With r2SCAN+rVV10, we obtain for the reaction N (adatom) + Si (top layer) → N (top layer) + Si (adatom) (an adatom's exchange into the top layer) on clean Si(001)-2×1, strained by +3.0% in its plane (2.51 nm² cell) (remark: not checked against measurements; a bare dimer is flat rather than buckled in some state; its electronic state is in doubt; on this stretched face a flat dimer may be lower) an activation barrier of 1.26 eV and a reverse barrier (from an intermediate) of 0.90 eV.
With PBE0-D3(BJ)//ωB97X-D3(BJ), we obtain for the CuH⁺ + F + 2e⁻ channel in electron ionization of gaseous CuHF (remark: not checked against measurements) a thermochemical threshold energy at 0 K of 12.69 eV.
With HSE06 hybrid DFT, we obtain for interstitial C at the interfaces of SiO2 with both polar surfaces of 4H-SiC (2.2 Å from the C-face 4H-SiC (000-1) interface (interface 2) into the amorphous SiO2, (2 O + 1 Si) bonded at q = +2, (1 O + 2 Si) bonded at q = -2) (remark: one site in one model; includes a wider rearrangement of the stack; this method missed its lab check; includes rebonding) a mass-weighted displacement ΔQ between the charge states (+2/0) of 12.8 amu^½ Å.
With HSE06 hybrid DFT, we obtain for an As dopant on a Si site in β-trisilicon tetranitride (total spin moment of 1 μB in the 0 charge state and 0 μB in the -1 charge state, with a metastable structure in the 0 charge state) (remark: it has rearranged away from the named sites; one charge is never the lowest (negative U); such values missed their lab check) a relaxation energy (charge 0, from the geometry of charge -1) of 0.88 eV, a Huang Rhys factor (charge 0, from the geometry of charge -1) of 11, an effective phonon energy (charge 0, along the 0/-1 configuration coordinate) of 69 meV, a relaxation energy (charge -1, from the geometry of charge 0) of 0.96 eV, a Huang Rhys factor (charge -1, from the geometry of charge 0) of 11 and an effective phonon energy (charge -1, along the 0/-1 configuration coordinate) of 77 meV.
With r2SCAN meta-GGA, we obtain for a Ga atom (bonded to 4 O; 3.43 Å from the defect) at interstitial H (charge +1; as a hydroxyl; nearest metals Zn at 2.5 Å, In at 2.7 Å, Ga at 3.2 Å, Ga at 3.4 Å and Zn at 3.5 Å) in low-density amorphous InGaZnO4 (5.24 g/cm³) (remark: not checked against measurements; a learned potential made the glass; without the cell's charged background, about 0.2 eV higher per unit of positive charge; with the core hole its sign may differ) an initial-state Ga 1s binding-energy shift (relative to its element's mean in the defect-free film) of 0.08 eV and an initial-state Ga 1s binding-energy shift (relative to the same atom without the defect) of -0.08 eV.
With r2SCAN meta-GGA, we obtain for a defect pair of H at an interstitial site and H at an interstitial site in cuprite (dicopper oxide) (charge 0, C1 symmetry, local vibrational mode: the 6th highest of 6 found about its light atoms, mostly of atoms other than the defect's H and H, in a phonon gap) (remark: its lab check passed, but had no case like this; the structure may be metastable in r2SCAN; the defect has a further local mode, which wasn't calculated) a harmonic wavenumber of 392 cm-1, a harmonic wavenumber (D in place of H at both of the defect's H) of 377 cm-1 and a harmonic wavenumber (¹⁸O in place of ¹⁶O at an O 0.98 Å from the defect's H) of 381 cm-1.
Calculations on an O atom (in C5HF6O2; bonded to C, and to Ti of the surface; one of 2 alike) of reacted hexafluoroacetylacetone (enol) (split into C5HF6O2 (on Ti) and H (on O)) on bare anatase-phase TiO2 (101) substrate (surface concentration Γ = 0.86 nm⁻²) with r2SCAN ΔSCF on r2SCAN+rVV10 geometries (remark: not checked against measurements; other products may be lower) yield a core-level O 1s binding-energy shift (relative to O bonded to C in gaseous Hhfac) of -1.55 eV, an initial-state part of the O 1s shift (relative to O bonded to C in gaseous Hhfac) of 0.03 eV and a final-state (screening) part of the O 1s shift (relative to O bonded to C in gaseous Hhfac) of -1.58 eV.
With r2SCAN+rVV10//rev-vdW-DF2, we obtain for the reaction CH3CHCH* → CH2CHCH* + H* on Ni/Si-terminated NiSi(111) (remark: not checked against measurements) a reaction energy (each species adsorbed separately) of 0.01 eV.
With r2SCAN meta-GGA, we obtain for an O atom (bonded to 2 In, 1 Ga and 1 Zn; 3.88 Å from the defect) at interstitial H (charge +1; as a hydroxyl; nearest metals Ga at 2.3 Å, Ga at 2.5 Å, Ga at 2.6 Å, In at 2.7 Å and In at 3.5 Å) in amorphous mixed oxide of indium, gallium and zinc in the atomic proportions 2:2:1 (remark: not checked against measurements; a learned potential made the glass; includes a lasting rearrangement of the glass; without the cell's charged background, about 0.2 eV higher per unit of positive charge; with the core hole its sign may differ) an initial-state O 1s binding-energy shift (relative to its element's mean in the defect-free film) of 0.05 eV and an initial-state O 1s binding-energy shift (relative to the same atom without the defect) of 0.04 eV.
With r2SCAN+rVV10, we obtain for Pd_3 cluster on 1L-WSe2 (unreacted with the surface) (remark: this method missed its lab check) an energy of the heaped or upright form less the flat-lying form of 0.94 eV.
With r2SCAN+rVV10//rev-vdW-DF2, we obtain for SiH3SiH2SiH2 on Si-terminated CoSi2(111) with a preadsorbed CH2CHCH2 density of 6.3 × 10¹⁴ cm⁻² (1.12 nm² of surface per periodic cell) (remark: the same calculation in rev-vdW-DF2 missed its lab check on clean surfaces; the surface itself rearranges; the layer rearranges into a higher form than its reference, and a lower one may exist; an adsorbed state may be short-lived; the search may have missed a lower arrangement of the layer) a formation energy (against SiH4(g) and H2(g)) of 0.94 eV.
Calculations on wurtzite Al0.75Sc0.25N with C on 2.08% of the anion sites and O on 2.08% of the anion sites (stress-free, one quasi-random Al36Sc12CN46O cell) with r2SCAN+rVV10 (remark: the same calculation in HSE06 missed its lab check) yield a calculated band gap (counting any defect levels) of 3.04 eV.
With binary-encounter-Bethe (BEB) theory on Hartree-Fock orbitals with an ωB97M-V threshold, we obtain for gaseous FeMe (name: methyliron) (remark: not checked against measurements; Hartree-Fock's electronic state may differ from DFT's) a total electron-impact ionization cross section at 8 eV of 0.193 Å², a total electron-impact ionization cross section at 10 eV of 0.689 Å², a total electron-impact ionization cross section at 12 eV of 1.25 Å², a total electron-impact ionization cross section at 15 eV of 2.10 Å², a total electron-impact ionization cross section at 20 eV of 3.60 Å² and a total electron-impact ionization cross section at 30 eV of 5.45 Å².
Calculations on an isolated 1.12 nm thick (110) slab of Mo (molybdenum) in No. 229 (thickness: 5 atomic layers, adsorbate: N (ordered, top side only), coverage: 7.1 atoms/nm²) with PBEsol on rescaled r2SCAN geometries (remark: this method missed its lab check on elements' work functions) yield a work function (mean of the top and bottom faces) of 5.11 eV.
With ωB97M-V//ωB97X-D3(BJ), we obtain for the gas-phase dissociative ionization e⁻ + SiMe3(acac) → SiMe2(acac) + CH3⁺ + 2 e⁻ (acac: acetylacetonato) (remark: not checked against measurements) a thermochemical threshold energy at 0 K of 11.60 eV.
Calculations on an O atom (in AlClHO; bonded to H and Al; accepting an H bond from O) of the adsorbed product of the step O-AlCl2* + H2O → O-AlCl(OH)* + HCl (earlier: AlCl3 monomer binds at O-H and loses Cl as HCl) on hydroxylated α-cristobalite SiO2(101) (single silanols, 4.9 OH/nm²) (surface concentration Γ = 0.61 nm⁻²) with PBEsol ΔSCF on r2SCAN+rVV10 geometries (remark: its lab check passed, but had no case like this; the product may have lower forms) yield a core-level O 1s binding energy (from the vacuum level of the adsorbate-free surface, calibrated to one measured line) of 538.06 eV and a core-level O 1s binding-energy shift (relative to the substrate's own line) of 0.12 eV.
With PBE0-D3(BJ)//ωB97X-D3(BJ), we obtain for the gas-phase dissociative electron attachment e⁻ + ZrCpBr2 → ZrCpBr + Br⁻ (remark: not checked against measurements) a thermochemical threshold energy at 0 K of 1.16 eV.
Calculations on TiO2 (anatase, 16 f.u.) with 1 of the Ti sites occupied by Sr and 1 of the O sites vacant (lowest-energy ordering sampled, stress-free Pm structure) with r2SCAN+rVV10 (remark: not checked against measurements) yield a mean bond length of Ti of 1.928 Å, a shortest bond of Ti of 1.716 Å, an effective coordination number of Ti of 5.5, a largest displacement of Ti from its ideal site of 0.29 Å, a mean bond length of Sr of 2.407 Å and a shortest bond of Sr of 2.333 Å.
Calculations on substitutional C on the Si site at the (111) intrinsic stacking fault in SiC (carborundum) in No. 216 (charge state 0, relative to its bulk site) with HSE06 on r2SCAN geometries (VASP) (remark: not checked against measurements) yield a site energy (0.3 Å from the fault's middle towards the cation face, in hexagonal stacking) of 0.015 eV, a site energy (2.2 Å from the fault's middle towards the anion face, in hexagonal stacking) of 0.043 eV and a site energy (2.8 Å from the fault's middle towards the cation face, in cubic stacking) of -0.015 eV.
Calculations on Ga on Hf's site next to interstitial H in HfZrO4 in Pc (polar orthorhombic phase, Hf and Zr in alternate (001) planes, charge 0, atom: Ga with 6 O at 1.95 to 2.07 Å, part of the defect) with PBEsol ΔSCF on r2SCAN geometries (remark: such values missed their lab check, which had only other elements) yield a core-level Ga 2p binding-energy shift (relative to Ga on Hf's site at charge -1) of 0.16 eV.
With r2SCAN+rVV10, we obtain for the reaction SiH(NMe2)3 → Si(NMe2)3* + H* (SiH(NMe2)3 = tris(dimethylamino)silane) at a full inhibitor layer of butanethiol (bound by BuSH → C4H9* + S* + ½ H2; 2.7 per nm²) on bare W(110) (1.48 nm² cell) a reacting Si-H distance at the transition state of 2.02 Å and a reacting H-W distance at the transition state of 1.91 Å.
Calculations on gaseous SiCl3(OH)⁻ (doublet, anion of: trichloro(hydroxy)silane) with ωB97X-D3(BJ) yield a highest Hirshfeld spin population on one Cl atom of 0.18 and a Hirshfeld spin population on the hydroxo ligand of 0.03.
With HSE06 on r2SCAN+rVV10 geometries, we obtain for AbA BcB CaC AbA BcB CaC AbA BcB-stacked 8-layer MoSe2 (sites labeled bottom to top, uppercase for anions and lowercase for cations) (remark: not checked against measurements) a share of the conduction band minimum on layer 3 from the bottom of 26 %, a share of the conduction band minimum on layer 4 from the bottom of 11 %, a share of the conduction band minimum on layer 5 from the bottom of 3 %, a share of the conduction band minimum on layer 6 from the bottom of 1 %, a share of the conduction band minimum on layer 7 from the bottom of 0.00 % and a share of the conduction band minimum on layer 8 from the bottom of 0.00 %.
With ωB97X-D3(BJ), we obtain for gaseous Al(N(CH3)2)3 a dipole moment of 0.00 D.